DFT results

formula; space group; system; method; remark; surface energy σ [J/m²]
tetragonal MgZr₂Ga₂ (201); P4/mbm, #127; -; r2SCAN meta-GGA; -; 1.7
PbAl2Br8; C2/m; (100) surface; r2SCAN+rVV10; -; 0.1
orthorhombic Hf₂CuGe₄ (101); Cmcm, #63; -; DFT-LDA; -; 1.8
hexagonal Sc₂Fe₃Al (0001); P6₃/mmc, #194; -; r2SCAN meta-GGA; -; 2.0
rhombohedral AuSiP (101̄1); R3m, #160; -; r2SCAN+rVV10; may be polar; 1.3
orthorhombic Sc₁₁Rh₄In₉ (120); Cmmm, #65; -; r2SCAN+rVV10; -; 1.6
tetragonal Be₂SnSiSb₄ (116); I4̄, #82; -; r2SCAN meta-GGA; -; 0.7
pyrochlore Tl₂Mn₂O₇ (331); -; -; r2SCAN meta-GGA; -; 1.2